Calculated properties

Calculations on C3H6O2 in P2_1/c with r²SCAN+rVV10 shifted to the HSE06 gap yield a long-wavelength refractive index of 1.54, a high-frequency dielectric constant of 2.38, a refractive index at 589 nm of 1.56, a long-wavelength Δn of 0.130, a 589 nm birefringence of 0.136 and a νd of 69.

Calculations on KTlTiO3 in C2/c with r²SCAN shifted to the HSE06 gap yield a long-wavelength refractive index of 2.08, a high-frequency dielectric constant of 4.31, a refractive index at 589 nm of 2.15, a long-wavelength Δn of 0.152, a 589 nm birefringence of 0.172 and a νd of 19.

With r²SCAN shifted to the HSE06 gap, we obtain for Mg3CrN3 in Cmcm a long-wavelength refractive index of 2.90, a high-frequency dielectric constant of 8.43, a refractive index at 589 nm of 3.96, a long-wavelength Δn of 0.968, a 589 nm birefringence of 3.199 and a direct absorption onset at α = 1 μm⁻¹ of 1.60 eV.

Calculations on C14H24LiP in P-1 with r²SCAN+rVV10 shifted to the HSE06 gap yield a long-wavelength refractive index of 1.68, a high-frequency dielectric constant of 2.81, a refractive index at 589 nm of 1.70, a long-wavelength Δn of 0.079, a 589 nm birefringence of 0.088 and a νd of 39.

Calculations on Sr3PrRhO6 in R-3c with r²SCAN shifted to the HSE06 gap yield a long-wavelength refractive index of 2.06, a high-frequency dielectric constant of 4.25, a refractive index at 589 nm of 2.11, a long-wavelength Δn of 0.122, a 589 nm birefringence of 0.135 and a νd of 27.

With r²SCAN+U shifted to the HSE06 gap, we obtain for CaCoF5 in C2/m a long-wavelength refractive index of 1.50, a high-frequency dielectric constant of 2.24, a refractive index at 589 nm of 1.52, a long-wavelength Δn of 0.092, a 589 nm birefringence of 0.103 and a νd of 34.

With r²SCAN shifted to the HSE06 gap, we obtain for CeY2PuO8 in Pmmm a long-wavelength refractive index of 2.51, a high-frequency dielectric constant of 6.28, a refractive index at 589 nm of 3.03, a long-wavelength Δn of 0.179, a 589 nm birefringence of 0.613 and a direct absorption onset at α = 1 μm⁻¹ of 2.14 eV.

With r²SCAN shifted to the HSE06 gap, we obtain for LiPdRhO4 in Imma a long-wavelength refractive index of 2.73, a high-frequency dielectric constant of 7.44, a refractive index at 589 nm of 3.57, a long-wavelength Δn of 0.193, a 589 nm birefringence of 0.171 and a direct absorption onset at α = 1 μm⁻¹ of 1.79 eV.